Computed values

| crystal | theory | remark | static dielectric constant |
|---|---|---|---|
| amorphous Ge22Si8Te63Se7 | r²SCAN | a learned potential made the glass | 17.7 |